Within DFT-PBEsol, AgZnIn2 [R-3m] is found to have a density of states within about 0.2 eV of the Fermi energy of 0.321 states/eV per atom, an arithmetic mean of the Voigt and Reuss shear moduli of 17.45 GPa, a Hill-averaged Young's modulus of 48.02 GPa, an elastic stiffness c11 of 71.04 GPa, an elastic stiffness c12 of 56.88 GPa and an elastic stiffness c13 of 51.91 GPa.

Within SCAN, NiGe [P213] is found to have a density of states within about 0.2 eV of the Fermi energy of 0.384 states/eV per atom.

Within rSCAN, Re7Nb2 [P-3m1, #164] is found to have a density of states within about 0.2 eV of the Fermi energy of 0.775 states/eV per atom.

Within vdW-DF2, InAuAgBa2 [Imm2, #44] (remark: doubtful: it relaxed to a cell whose proportions differ from the given one's by over 8%) is found to have a density of states within about 0.2 eV of the Fermi energy of 0.792 states/eV per atom.

Pt4In3Tl [Fmmm] was studied in optPBE-vdW, where its density of states within about 0.2 eV of the Fermi energy equals 0.414 states/eV per atom.

Within vdW-DF-C09, Rh3V [Pm-3m, #221] (under biaxial strain of +1.6% in the (001) plane, other dimensions fixed) (remark: doubtful: the average over energy may be far from the value at the Fermi level itself, and can even change the other way) is found to have a density of states within about 0.2 eV of the Fermi energy of 0.625 states/eV per atom.

Within r2SCAN+D3(BJ), InGeP [P63mc, #186] is found to have a density of states within about 0.2 eV of the Fermi energy of 0.380 states/eV per atom.

CuPS2 [R3m, #160] was studied in DFT (LDA), where its density of states within about 0.2 eV of the Fermi energy equals 0.235 states/eV per atom and its Fermi velocity averaged over the Fermi surface equals 2.725 10⁵ m/s.

Within DFT-r2SCAN, Ga2Hf5B3 [R-3m, #166] is found to have a density of states within about 0.2 eV of the Fermi energy of 0.512 states/eV per atom.

In3N2As [I4/mmm] was studied in DFT-PBEsol, where its density of states within about 0.2 eV of the Fermi energy equals 0.275 states/eV per atom.

MoSi4C5 [R3m, #160] (+0.5% (0001) biaxial strain) was studied in DFT-PBEsol, where its density of states within about 0.2 eV of the Fermi energy equals 0.134 states/eV per atom, its ΔE vs. the undeformed cell equals 0.888 meV atom⁻¹ and its mean in-plane stress (negative in compression) equals 2.734 GPa.

Sn2ZnTi5 [I4/mmm, #139] (using the Ti5ZnGa2 cell parameters) was studied in DFT (LDA), where its density of states within about 0.2 eV of the Fermi energy equals 0.917 states/eV per atom.